KMgAsCl6 (P312) by DFT-PBEsol (remark: without LO-TO splitting) → highest phonon wavenumber at q = 0 (without LO–TO splitting) 316 cm⁻¹
LaPdCuZn (R3m), -3.6% isotropic strain within the (11-20) plane by DFT-PBEsol (remark: without LO-TO splitting) → highest phonon wavenumber at q = 0 (without LO–TO splitting) 228 cm⁻¹
Hf2TaNb3N6 (R32) by SevenNet-l3i5 (machine-learned potential) → VRH shear modulus G 129.2 GPa, polycrystalline Young's modulus (Hill) 334.4 GPa, elastic constant C11 457.8 GPa, elastic constant C12 185.3 GPa, elastic constant C13 178.9 GPa, elastic constant C33 441.0 GPa
KNaBa2Br6 (R3), -0.75% biaxial strain in the (0001) plane by DFT-HSE06 → calculated direct band gap 5.752 eV